| Compound | Space group | Method | Remark | ΔH$_{mix}$ relative to NaLi$_{2}$Se$_{9}$ (Imm2) and NaLi$_{2}$S$_{9}$ (Imm2) [meV per atom] |
|---|---|---|---|---|
| NaLi$_{2}$Se$_{8}$S | Imm2 | DFT-PBEsol | doubtful: the cell and its end members may not have kept one structure | 16.25 |